Calculated properties

oxygen vacancy with 2 incorporated hydrogen atoms near the interface of amorphous HfO2 on amorphous Al2O3 (0.1 Å into the a-Al2O3 from interface 1) was studied in HISS (remark: one site in one model; a metastable level in HSE06; the same calculation in HSE06 missed its lab check), where its Et − Ev (+1/0), a-HfO2 equals 2.83 eV.
Within TASK, interstitial O near the a-HfO2/a-SiO2 interface (host a-HfO2, depth from interface 1: 6.0 Å, bonded neighbors: 2 O at q = +2, 3 Hf at q = -2) (remark: one site in one model; the same calculation in HSE06 missed its lab check) is found to have an Et − Ev (+2/+1), a-HfO2 of 0.71 eV and an Et − Ev (+1/0), a-HfO2 of 0.77 eV.
near-interfacial oxygen vacancy in the HfO2/GaAs(110) system (d = 0.0 Å from interface 1 on the GaAs side, upper GaAs (110) face contacting HfO2, 1×Ga + 1×Hf coordination) was studied in hybrid DFT (HSE06) (remark: one site in one model; a metastable level; this method missed its lab check), where its Et − Ev (0/-1), a-HfO2 equals 4.74 eV, its (0/-1) charge transition level below the CBM of amorphous HfO2 equals 0.82 eV, its ε(-1/-2) − E_VBM, GaAs equals 1.23 eV, its trap depth below the GaAs conduction band edge, -1/-2 transition equals 0.02 eV, its Et − Ev (-1/-2), a-HfO2 equals 4.72 eV and its (-1/-2) charge transition level below the CBM of amorphous HfO2 equals 0.83 eV.
Within hybrid DFT (HSE06), a Ga vacancy near the interface of a HfO2 layer on a GaN(0001) substrate (d = 6.1 Å from interface 1 into GaN, (0001) Ga-face of GaN abutting HfO2, NN: 4 N) (remark: one site in one model; not converged with the cell's size; an unsure charge correction; this method missed its lab check) is found to have an Et − Ev (-2/-3), a-HfO2 of 2.77 eV and a (-2/-3) charge transition level below the CBM of amorphous HfO2 of 2.79 eV.
Within hybrid DFT (HSE06), nitrogen substituting for oxygen near the interface of amorphous HfO2 on amorphous InGa3Zn2O8 (0.1 Å from interface 1 in a-InGa3Zn2O8, coordinated by 2 Hf and 1 In) (remark: one site in one model; the glass itself may hold the carrier; includes a wider rearrangement of the stack; not converged with the cell's size; this method missed its lab check) is found to have an Et − Ev (+4/+3), a-HfO2 of 1.90 eV and a (+4/+3) charge transition level below the CBM of amorphous HfO2 of 3.65 eV.